| formula | symmetry | case | method | result |
|---|---|---|---|---|
| CaCl2-type platinum(IV) oxide | - | temperature: 600, bands: hse06, doping: 21 | r2SCAN's bands fitted to HSE06's (with spin-orbit coupling) | band gap of the bands used, in HSE06 with spin-orbit coupling, negative for an overlap 2.04 eV |
| Y4InAlSi4 | P4/m | (201) surface | DFT-r2SCAN | work function 3.79 eV |